Calculations on TaMo₃Ge₇Si (Pm) with PBEsol yield a mean density of states in a window of roughly ±0.4 eV centred on EF of 0.238 states/eV per atom.

Calculations on Cd_W in MnP-type WP (1/16 substitution) with r²SCAN yield a mean density of states in a window of roughly ±0.4 eV centred on EF of 0.438 states/eV per atom.

Calculations on Si_Sb in TiV₅Sb₂ (P4̄m2) (1/8 substitution) with r²SCAN yield a mean density of states in a window of roughly ±0.4 eV centred on EF of 1.024 states/eV per atom.

With r²SCAN, we obtain for PtNi₂Ag₃O₆ (C2/m) a mean density of states in a window of roughly ±0.4 eV centred on EF of 0.328 states/eV per atom, a spin polarization P close to the Fermi level of 89.44 % and a maximum site-projected spin moment of 1.373 μB.

With HSE06, we obtain for Ca₂RhIn₈ (P4/mmm) a mean density of states in a window of roughly ±0.4 eV centred on EF of 0.352 states/eV per atom.

With r²SCAN, we obtain for a neutral Ga vacancy in NbV2Ga2 (C2/m) (30-atom cell) a mean density of states in a window of roughly ±0.4 eV centred on EF of 0.692 states/eV per atom.

Calculations on Pt_Fe (site 2 of 4) in MnFe₄PdNi₄ (P4mm) (12.5% Pt doping) with PBEsol yield a mean density of states in a window of roughly ±0.4 eV centred on EF of 0.934 states/eV per atom, a spin polarization P close to the Fermi level of -31.42 %, a total spin moment ms of the cell of 31.84 μB and a maximum site-projected spin moment of 3.257 μB.

Calculations on Cr3Si (Pm-3n) with vdW-DF-cx yield a mean density of states in a window of roughly ±0.4 eV centred on EF of 0.697 states/eV per atom.

With PBEsol, we obtain for Ge_C[0] (site 2 of 3) in Ge₄Si₅C₃ (P3m1) (36-atom simulation cell) a mean density of states in a window of roughly ±0.4 eV centred on EF of 0.196 states/eV per atom.

Calculations on Cu_Au[0] (11-fold site) in Au₇CuAl₂ (I4/mmm) (30-atom simulation cell) with r²SCAN yield a mean density of states in a window of roughly ±0.4 eV centred on EF of 0.299 states/eV per atom.

Calculations on Pb_Ni in V₃Ni (Pm3̄n) (1/8 substitution) with PBEsol yield a mean density of states in a window of roughly ±0.4 eV centred on EF of 1.331 states/eV per atom.

With r²SCAN+SOC, we obtain for Mo_W in Nb₄WC₂N₃ (P6̄m2) (1/4 substitution) a mean density of states in a window of roughly ±0.4 eV centred on EF of 0.325 states/eV per atom.

With optB88-vdW, we obtain for Pd_Pt (6-fold site) in La₃Pt₄Ga₄ (C2/m) (1/12 substitution) a mean density of states in a window of roughly ±0.4 eV centred on EF of 0.502 states/eV per atom.

Calculations on MnCoPd₃Ni₃ (P4mm) with r²SCAN+rVV10 (remark: doubtful: the cell isn't fully relaxed) yield a mean density of states in a window of roughly ±0.4 eV centred on EF of 0.678 states/eV per atom, a spin polarization P close to the Fermi level of -53.84 % and a maximum site-projected spin moment of 3.847 μB.

With r²SCAN, we obtain for V_Se[0] in Pd₃NiSe₄ (P4₂/m) (32-atom simulation cell) (remark: doubtful: the average over energy may be far from the value at the Fermi level itself, and can even change the other way) a mean density of states in a window of roughly ±0.4 eV centred on EF of 0.308 states/eV per atom.

With PBEsol, we obtain for a neutral N vacancy in Hf4ZnInN2 (P-6m2) (32-atom cell) a mean density of states in a window of roughly ±0.4 eV centred on EF of 0.446 states/eV per atom.